compound  space group  system  expt.  functional  result
NiPdZr4  I422, #97  -  -  HSE12  D(E) averaged from about 0.2 eV below to about 0.2 eV above EF 0.601 states/eV per atom
Cd4Pb2Se3Te3  Cm, #8  at 3 GPa  -  PBEsol+D3(BJ)  theoretical bandgap energy 0.8 eV
InPd  C2/m, #12  -  InPd (B2, Pm-3m): band gap = 0 eV (a metal, no gap)  HSEsol  theoretical bandgap energy 0.0 eV
Cd3Hg2Te6Zn  P3m1, #156  -  -  r2SCAN meta-GGA  Voigt–Reuss–Hill shear modulus 14.76 GPa; Young's modulus (Voigt–Reuss–Hill average) 39.57 GPa; C11 60.97 GPa; C12 33.29 GPa; C13 26.88 GPa